DFT results

Ruddlesden-Popper Sr5Ti4O13 ((001) film at +0.5% biaxial strain, space group Ccc2, the ideal Ruddlesden-Popper cell's axes a ≤ b) was studied in r2SCAN+rVV10 (remark: not checked against measurements; functionals disagree on whether it's polar; its symmetry isn't settled), where its mean polar displacement of Ti along a equals 0.022 Å, its mean polar displacement of Ti along b equals 0.022 Å and its mean polar displacement of Ti along c equals 0.000 Å.